{"formula": "CsLaF4", "sg": "P4/mmm", "xc": "r2SCAN+rVV10", "ρ [g/cc]": 4.97}
{"formula": "LiSrSb", "sg": "Pnma", "xc": "the RPA on formation and cohesion (on PBEsol's orbitals)", "E_f (RPA) [eV per atom]": -1.09, "E_coh (RPA) [eV per atom]": 2.98}
{"formula": "NbCoRhAl", "sg": "F-43m", "xc": "DFT (r2SCAN)", "calculated VBM–CBM gap [eV]": 0.00}
{"formula": "KBiP2Se6", "sg": "P2_1", "xc": "PBE+D3", "E_form [eV per atom]": -0.41}
{"formula": "AgMnCl3", "sg": "Cmcm", "xc": "DFT (r2SCAN)", "mean atomic volume [Å3/atom]": 21.1}
{"formula": "KAu2AsP2", "sg": "C2/c", "xc": "r2SCAN+rVV10", "mean atomic volume [Å3/atom]": 22.3}
{"formula": "CoThI6", "sg": "R-3", "xc": "r2SCAN+U+rVV10", "mean atomic volume [Å3/atom]": 38.5}
{"formula": "TlSnS2", "sg": "P-3m1", "xc": "isotropic Eliashberg theory in PBEsol", "superconducting transition temperature from isotropic Eliashberg theory [K]": 10.6}